Simulation summary

Calculations on Br2 Ge1 La2 [P-3m1, No. 164] (+2.25% shear deformation between [1-100] and [11-20]) with rev-vdW-DF2 (remark: doubtful: the gap is so narrow that the bands may be inverted) yield an electron effective mass m* of 0.27 m0.